Simulation summary

Crystal, Space group, Case, Method, Remark, Result
rhombohedral yttrium oxyfluoride, "R-3m, No. 166", "bromine-on-fluorine substitution (Br_F), chemical potentials referenced to the elemental phases", r2SCAN with HSE06 band edges, not checked against measurements, formation energy with Fermi level in mid gap 6.16 eV; most stable charge with Fermi level in mid gap 0.00 e
ordered AlSb0.125As0.875, "F-43m, No. 216", "sulfur-on-antimony substitution (S_Sb), ordered structure, atoms exchanged with the bulk elements", rev-vdW-DF2 with HSE06 band edges, not checked against measurements, formation energy with Fermi level in mid gap -1.88 eV; most stable charge with Fermi level in mid gap 1 e
ordered In0.25Al0.75P, "P-43m, No. 215", "erbium-on-aluminum substitution (Er_Al), ordered structure, atoms exchanged with the bulk elements", r2SCAN with HSE06 band edges, the guest's 4f shell is frozen; not checked against measurements, formation energy with Fermi level in mid gap -0.31 eV; most stable charge with Fermi level in mid gap 0.00 e
luzonite Ga3AlAs4, P-43m, "C on Al's site, an ordered alloy, with the pure elements as reservoirs", r2SCAN with HSE06 band edges, not checked against measurements, formation energy with Fermi level in mid gap 5.20 eV; most stable charge with Fermi level in mid gap 1 e
1T-HfS2, P-3m1, "interstitial Fe, with the pure elements as reservoirs", rev-vdW-DF2 with HSE06 band edges, a lower state may be missing; not checked against measurements, formation energy with Fermi level in mid gap 0.11 eV; most stable charge with Fermi level in mid gap 2 e
ordered AlSb0.5As0.5, "P-4m2, No. 115", "erbium-on-aluminum substitution (Er_Al), ordered structure, atoms exchanged with the bulk elements", HSE06, the guest's 4f shell is frozen; not checked against measurements, formation energy with Fermi level in mid gap -0.28 eV; most stable charge with Fermi level in mid gap 0.00 e; formation energy with Fermi level at valence band top (charge 0) -0.28 eV
ordered Hf0.5Zr0.5O2, "P-1, No. 2", "cadmium-on-hafnium substitution (Cd_Hf), ordered structure, atoms exchanged with the bulk elements", r2SCAN with HSE06 band edges, not checked against measurements, formation energy with Fermi level in mid gap 8.27 eV; most stable charge with Fermi level in mid gap -2 e
ordered In0.25Al0.75As, "P-43m, No. 215", "germanium-on-indium substitution (Ge_In), ordered structure, atoms exchanged with the bulk elements", r2SCAN with HSE06 band edges, not checked against measurements, formation energy with Fermi level in mid gap 0.95 eV; most stable charge with Fermi level in mid gap 1 e
MgAl2O4 spinel, Fd-3m, "Pb on Al's site, with the pure elements as reservoirs", r2SCAN with HSE06 band edges, not checked against measurements, formation energy with Fermi level in mid gap 8.31 eV; most stable charge with Fermi level in mid gap 1 e
cubic La2O3, Ia-3, "Pd on La's site, on the 8a site with 6 O neighbours at a mean 2.45 Å, with the pure elements as reservoirs", HSE06, a hybrid suits this metal reservoir poorly; not checked against measurements, formation energy with Fermi level in mid gap 9.11 eV; most stable charge with Fermi level in mid gap -1 e; formation energy with Fermi level at valence band top (charge +1) 7.73 eV; formation energy with Fermi level at valence band top (charge 0) 9.65 eV; formation energy with Fermi level at valence band top (charge -1) 11.59 eV; formation energy with Fermi level at valence band top (charge -2) 14.23 eV
ordered Mg0.75Cd0.25Te, "P-43m, No. 215", "nickel-on-magnesium substitution (Ni_Mg), ordered structure, atoms exchanged with the bulk elements", HSE06, a hybrid suits this metal reservoir poorly; not checked against measurements, formation energy with Fermi level in mid gap 1.73 eV; most stable charge with Fermi level in mid gap 0.00 e; formation energy with Fermi level at valence band top (charge 0) 1.73 eV; formation energy with Fermi level at valence band top (charge -1) 3.41 eV
indium gallium zinc oxide, "R3m, No. 160", "phosphorus-on-oxygen substitution (P_O), at the 3a Wyckoff position, CN = 3 (Ga), d_avg = 1.91 Å, Δμ_i = 0 for all exchanged species, referenced to the pure elements", r2SCAN with HSE06 band edges, a lower state may be missing; an unsure finite-size correction; not checked against measurements, formation energy with Fermi level in mid gap 2.19 eV; most stable charge with Fermi level in mid gap 5 e
ordered GeSe0.75S0.25, "P-1, No. 2", "tungsten-on-germanium substitution (W_Ge), ordered alloy, 2i site coordinated by 1 S and 2 Se, average bond length 2.53 Å, elemental reservoirs", HSE06, a hybrid suits this metal reservoir poorly; not checked against measurements, formation energy with Fermi level in mid gap 1.89 eV; most stable charge with Fermi level in mid gap 1 e; formation energy with Fermi level at valence band top (charge +1) 1.16 eV; formation energy with Fermi level at valence band top (charge 0) 1.89 eV; formation energy with Fermi level at valence band top (charge -1) 2.88 eV; formation energy with Fermi level at valence band top (charge -2) 4.16 eV
zinc selenide, -, "rhenium-on-zinc substitution (Re_Zn), chemical potentials referenced to the elemental phases", HSE06, a hybrid suits this metal reservoir poorly; not checked against measurements, formation energy with Fermi level in mid gap 4.28 eV; most stable charge with Fermi level in mid gap 1 e; formation energy with Fermi level at valence band top (charge +2) 2.61 eV; formation energy with Fermi level at valence band top (charge +1) 3.07 eV; formation energy with Fermi level at valence band top (charge 0) 4.54 eV
ordered Ga0.5Al0.5Sb, "P-4m2, No. 115", "argon interstitial defect (Ar_i), ordered structure, atoms exchanged with the bulk elements", HSE06, a lower state may be missing; not checked against measurements, formation energy with Fermi level in mid gap 3.37 eV; most stable charge with Fermi level in mid gap 0.00 e; formation energy with Fermi level at valence band top (charge 0) 3.37 eV
ordered PbZr0.5Ti0.5O3, "R3m, No. 160", "phosphorus-on-oxygen substitution (P_O), using pure-element chemical potentials, for the 9b site bonded to 1 Zr, 1 Ti and 1 Pb with bonds averaging 2.19 Å", r2SCAN with HSE06 band edges, an unsure finite-size correction; not checked against measurements, formation energy with Fermi level in mid gap 3.74 eV; most stable charge with Fermi level in mid gap 7 e
zinc-blende cadmium sulfide, -, "tellurium-on-sulfur substitution (Te_S), chemical potentials referenced to the elemental phases", r2SCAN with HSE06 band edges, not checked against measurements, formation energy with Fermi level in mid gap 0.77 eV; most stable charge with Fermi level in mid gap 0.00 e
ordered Mg0.125Zn0.875Se, "F-43m, No. 216", "silver-on-magnesium substitution (Ag_Mg), ordered structure, atoms exchanged with the bulk elements", r2SCAN with HSE06 band edges, not checked against measurements, formation energy with Fermi level in mid gap 3.09 eV; most stable charge with Fermi level in mid gap -1 e
YAG (YAG), "Ia-3d, No. 230", "lithium-on-aluminum substitution (Li_Al), Wyckoff position 24d, 4 O neighbors, mean distance 1.77 Å, chemical potentials referenced to the elemental phases (Δμ_i = 0)", HSE06, not checked against measurements, formation energy with Fermi level in mid gap 4.62 eV; most stable charge with Fermi level in mid gap -2 e; formation energy with Fermi level at valence band top (charge +3) 4.72 eV; formation energy with Fermi level at valence band top (charge +1) 6.04 eV; formation energy with Fermi level at valence band top (charge -2) 10.90 eV
ordered Ga0.875Al0.125As, "F-43m, No. 216", "lead-on-aluminum substitution (Pb_Al), ordered structure, atoms exchanged with the bulk elements", HSE06, not checked against measurements, formation energy with Fermi level in mid gap 2.05 eV; most stable charge with Fermi level in mid gap 1 e; formation energy with Fermi level at valence band top (charge +1) 1.31 eV; formation energy with Fermi level at valence band top (charge 0) 2.75 eV
GaAl3P4, P-43m, "Mo on Ga's site, an ordered alloy, with the pure elements as reservoirs", r2SCAN with HSE06 band edges, not checked against measurements, formation energy with Fermi level in mid gap 2.43 eV; most stable charge with Fermi level in mid gap 1 e
ordered GeSe0.25S0.75, "P-1, No. 2", "niobium-on-germanium substitution (Nb_Ge), ordered alloy, site 2i, nearest neighbors S ×3, mean distance 2.44 Å, μ set to pure-element values", rev-vdW-DF2 with HSE06 band edges, not checked against measurements, formation energy with Fermi level in mid gap 0.57 eV; most stable charge with Fermi level in mid gap 0.00 e
cubic strontium titanate, "Pm-3m, No. 221", "bismuth-on-strontium substitution (Bi_Sr), chemical potentials referenced to the elemental phases", r2SCAN with HSE06 band edges, not checked against measurements, formation energy with Fermi level in mid gap 4.35 eV; most stable charge with Fermi level in mid gap 1 e
antiferroelectric lead zirconate, -, "gallium-on-zirconium substitution (Ga_Zr), chemical potentials referenced to the elemental phases", HSE06, a hybrid suits this metal reservoir poorly; not checked against measurements, formation energy with Fermi level in mid gap 5.53 eV; most stable charge with Fermi level in mid gap -1 e; formation energy with Fermi level at valence band top (charge -1) 7.49 eV
monoclinic arsenic triselenide, -, "tellurium-on-selenium substitution (Te_Se), at the 4e position coordinated by 2 As atoms, mean bond length 2.45 Å, using elemental reservoirs", r2SCAN+rVV10 with HSE06 band edges, not checked against measurements, formation energy with Fermi level in mid gap 0.25 eV; most stable charge with Fermi level in mid gap 0.00 e
gallium antimonide, -, "manganese interstitial defect (Mn_i), chemical potentials referenced to the elemental phases", rev-vdW-DF2 with HSE06 band edges, an unsure finite-size correction; a lower state may be missing; not checked against measurements, formation energy with Fermi level in mid gap 2.04 eV; most stable charge with Fermi level in mid gap 1 e
ferroelectric strontium bismuth tantalate, -, "boron-on-strontium substitution (B_Sr), chemical potentials referenced to the elemental phases", rev-vdW-DF2 with HSE06 band edges, not checked against measurements, formation energy with Fermi level in mid gap 2.85 eV; most stable charge with Fermi level in mid gap 1 e
InAlP2, P-4m2, "Mn on Al's site, with the pure elements as reservoirs", r2SCAN with HSE06 band edges, not checked against measurements, formation energy with Fermi level in mid gap 0.83 eV; most stable charge with Fermi level in mid gap -1 e
CuAu-ordered Ga0.5Al0.5As, -, "iridium-on-gallium substitution (Ir_Ga), ordered structure, atoms exchanged with the bulk elements", rev-vdW-DF2 with HSE06 band edges, not checked against measurements, formation energy with Fermi level in mid gap 2.58 eV; most stable charge with Fermi level in mid gap 0.00 e
Si2CN4, Aea2, "Zn on Si's site, with the pure elements as reservoirs", HSE06, not checked against measurements, formation energy with Fermi level in mid gap 3.80 eV; most stable charge with Fermi level in mid gap -2 e; formation energy with Fermi level at valence band top (charge -2) 9.59 eV
distorted-rutile niobium dioxide, "I41/a, No. 88", "lithium interstitial defect (Li_i), chemical potentials referenced to the elemental phases", rev-vdW-DF2 with HSE06 band edges, a lower state may be missing; not checked against measurements, formation energy with Fermi level in mid gap -1.27 eV; most stable charge with Fermi level in mid gap 1 e
ordered Mg0.5Zn0.5Se, "P-4m2, No. 115", "yttrium-on-magnesium substitution (Y_Mg), ordered structure, atoms exchanged with the bulk elements", rev-vdW-DF2 with HSE06 band edges, not checked against measurements, formation energy with Fermi level in mid gap -0.66 eV; most stable charge with Fermi level in mid gap 1 e